DFT results

the gas-phase reaction GeCl2(NMe2)2 → GeCl(NMe2)2 + Cl was studied in a collision-limit estimate on r2SCAN-D4//PBE0-D3(BJ) (remark: not checked against measurements), where its log10 of an upper bound on the high-pressure rate constant in s⁻¹ (200 °C) equals -24.1, its log10 of an upper bound on the high-pressure rate constant in s⁻¹ (300 °C) equals -16.9 and its log10 of an upper bound on the high-pressure rate constant in s⁻¹ (400 °C) equals -11.7.
Within PBE0-D3(BJ), gaseous Mg(acac)2(NH2Me) (acac: acetylacetonato) is found to have a dipole moment of 2.66 D, a HOMO energy of -6.18 eV, a calculated HOMO-LUMO gap of 5.43 eV, a zero-point energy of 769.6 kJ/mol, a standard entropy at 298 K of 647 J/(mol K) and a harmonic wavenumber of the strongest infrared band of 1663 cm-1.